Simulation summary

SiO2 (amorphous, surface OH: 4.1 nm⁻²), band of the umbrella of CH3 bonded to C (one mode per cell) at the reacting site after the step O-H* + O-Si(nPr)Cl2* → (O)2Si(nPr)Cl* + HCl (earlier: Si(nPr)Cl3 binds at O-H and loses Cl as HCl), cell area 1.5 nm² / rev-vdW-DF2 (remark: not checked against measurements; one small patch, and a learned potential made the glass; the product may have lower forms) / IIR per cell (E ⊥ surface) 1.2 km/mol
Si(100)-(2×1), with one H on each dimer atom, band of the symmetric stretch of H bonded to Ru and Si (mixed with the antisymmetric stretch of H bonded to Ru and Si; one mode per cell) at the reacting site after the step Si-H* + Ru(EtCp)(dmpd) → Si-Ru(EtCp)* + Hdmpd (dmpd = 2,4-dimethylpentadienyl), 1.2 nm² cell / DFT (PBEsol) (remark: not checked against measurements; the product may have lower forms; rough, from few k-points) / IIR per cell (in-plane, x + y) 58 km/mol
InGaZnO4 (amorphous, surface OH: 6.9 nm⁻²), band of the Ga-O stretch of OH bonded to Ga (the lower in wavenumber of 2 such; one mode per cell) at the reacting site before the step O-ZrCl3* + H2O → O-ZrCl2(OH)* + HCl (earlier: ZrCl4 binds at O-H and loses Cl as HCl), cell area 1.2 nm² / rev-vdW-DF2 (remark: not checked against measurements; one small patch, and a learned potential made the glass; other bonds also changed, which the equation doesn't show) / IIR per cell (E ⊥ surface) 13 km/mol
GaN(10-10), with one OH on each top Ga and one H on each top N, band of the Ga-O stretch of OH bonded to Ga (mixed with the antisymmetric Ga-N stretch of NH bonded to three Ga; 6 modes per cell), 1.0 nm² cell / r2SCAN+rVV10 (remark: not checked against measurements) / IIR per cell (E ⊥ surface) 130 km/mol